First-principles data

When interstitial Ga near the a-SiO₂/a-InGaZnO₄ interface in structure model 2 (0.5 Å into the amorphous InGaZnO4 from interface 2, bonded to 5 O at charge +3, bonded to 1 In + 3 O at charge +1) is calculated with TASK (remark: one site in one model; one charge is only metastable; the glass itself may hold the carrier; includes a wider rearrangement of the stack; the defect moves or rebonds away from this site; not converged with the cell's size; its depth differs with its charge; the same calculation in HSE06 missed its lab check), the defect level (+3/+2) above EV of a-InGaZnO₄ is 2.86 eV.
When the gas-phase ligand exchange Ir(Me-amd)(CO)2 + SiH2Cl2 → IrCl(CO)2 + SiH2ClN(C(CH3)(NCH3))(CH3) (Me-amd: N,N'-dimethylacetamidinate) is calculated with transition-state theory with Eckart tunneling on PW6B95-D3(BJ)//ωB97X-D3(BJ) (remark: not checked against measurements), the log₁₀ of the rate coefficient in cm³ molecule⁻¹ s⁻¹ at 100 °C in the high-pressure limit is -23.1, the log₁₀ of the rate coefficient in cm³ molecule⁻¹ s⁻¹ at 200 °C in the high-pressure limit is -21.7, the log₁₀ of the rate coefficient in cm³ molecule⁻¹ s⁻¹ at 300 °C in the high-pressure limit is -20.8 and the log₁₀ of the rate coefficient in cm³ molecule⁻¹ s⁻¹ at 400 °C in the high-pressure limit is -20.1.
When a surface N atom (bonded to 2 H, and to O of the adsorbate; donating an H bond to O; 2.0 Å above the adsorbate-free surface's top heavy atom) beside reacted O3 (split into HO2 (with H from the slab, on Hf) and H2NO (with NH2 from the slab, with no bond to the surface)) on HfO₂(001) (monoclinic, aminated, 3.8 bridging NH₂ + 3.8 bridging OH per nm²) (0.95 nm⁻² coverage) is calculated with r2SCAN on r2SCAN+rVV10 geometries (remark: the surface is metastable, as it has a lower form; other products may be lower), the net Bader charge of the nitrogen atom in the ground state is -0.19 e.
We ran r2SCAN+rVV10 on initially bare GaAs(110), after adsorbing 5.9 Br per nm² (1.35 nm² cell) (remark: a rebuilt layer, which a real surface needn't reach) and found that its mean net atomic charge (Bader) of added Br with 2 Ga neighbours is -0.51 e and its mean Br-Ga bond length for added Br bonded to 2 Ga is 2.510 Å.
We ran RPBE//rev-vdW-DF2 on the reaction Ru(cymene)(chd)* → Ru(cymene)* + chd* on Ru(0001) precovered with 3.8 NH per nm² (1.59 nm² cell, chd: 1,3-cyclohexadiene, cymene: p-cymene) (remark: the path may rise further; only an estimate, as no saddle converged; the reactant is unbound in this method, so this means little) and found that its forward barrier Ea,fwd, referenced to the adsorbed reactant is 2.25 eV.
We ran PBEsol on HSE06 geometries on Al-site Ge neighboring an Al vacancy defect (GeAl–VAl) in wurtzite AlN (P6₃mc) (charge +1, spin 3/2, about Cs symmetry, nucleus: N with 3 Al at 1.88 Å, 3.48 Å from the atom with the most spin) and found that its ¹⁴N isotropic hyperfine coupling constant is 6.30 MHz, its dipolar hyperfine coupling T of ¹⁴N (A∥ = A_iso + 2T) is 10.2 MHz, its ¹⁴N NQCC is 4.44 MHz and its spin density integrated over the atom's Voronoi cell is 0.683 electrons.
When the reaction O-InMe2* + MeNH2 → O-InMe(NHMe)* + CH4 (co-reactant's ligand exchange; following O-H* + InMe3 → O-InMe2* + CH4; the grafted In is bonded to one O and one OH of the surface) on (101) face of α-cristobalite (SiO₂) bearing 4.9 single silanols (≡Si–OH) per square nanometre (1.63 nm² supercell) is calculated with r2SCAN+rVV10 (remark: this method missed its lab check on barriers), the activation energy Ea measured from the adsorbed state is 1.13 eV and the ΔE‡ relative to separated reactants is 0.08 eV.
When an O atom (bonded to 3 In and 1 Ga at 1.89 to 2.41 Å) in amorphous InGaO_x (In/Ga = 2/1) (quenched, defect-free, sample ID 3) is calculated with r2SCAN with semicore states (remark: such values missed their lab check; a learned potential made the glass), the nuclear quadrupole coupling constant C_Q of ¹⁷O is 2.87 MHz.
We ran optB88-vdW on rev-vdW-DF2 geometries on an ordered monolayer of the sulfonic acid C8H18O3S (R-SO3H → RSO3* + H*, R = octyl, H* on a surface anion) on bare tetragonal SrTiO3(001), TiO2-ended (4.95 molecules per square nanometre, with 3 in the computational cell) (remark: not checked against measurements) and found that its monolayer formation energy per molecule from the uncoated substrate and the vapor (negative values favorable) is -3.05 eV.
When the elementary step Ni(CH₂CHCH₂)₂* → Ni(CH₂CHCH₂)* + CH₂CHCH₂* on the Al/Ni termination of NiAl(110) in the presence of 22.4 preadsorbed Ni atoms/nm² (surface cell area 0.94 nm²) is calculated with rev-vdW-DF2 (remark: the barrier may be too high, as the path starts above the reactants' lowest state; the saddle has no imaginary mode on a rigid slab; the surface itself rearranges; the layer rearranges into a higher form than its reference, and a lower one may exist; the saddle is mainly another motion than the bond's breaking), the dTS(Ni-C), breaking bond is 2.33 Å, the Q_ads^TS (Bader, net) is -0.27 e and the ΔZPE‡ (forward) is 0.01 eV.
When an O atom (bonded to 4 In; 3.96 Å from the defect) at an O vacancy (charge +2; the missing O was bonded to 2 In and 2 Zn; nearest metals Zn at 1.8 Å, In at 2.3 Å, In at 2.3 Å, Zn at 2.8 Å and Ga at 3.3 Å) in amorphous 1:1:2 indium-gallium-zinc oxide is calculated with HSE06 on r2SCAN geometries (remark: such values missed their lab check; a learned potential made the glass), the nuclear quadrupole coupling constant C_Q of ¹⁷O is 1.12 MHz.
We ran ωB97X-D3(BJ) on the gas-phase ligand-exchange pathway from Co(tmeda)Cl₂ + SiH₂Cl₂ to CoH(tmeda)Cl + SiHCl₃ (tmeda: tetramethylethylenediamine) and found that its quartet-path activation entropy (298 K, 1 bar) relative to the isolated reactants is -200.9 J/(mol K) and its zero-point contribution to the activation enthalpy from separated reactants, quartet path is 5.9 kJ mol⁻¹.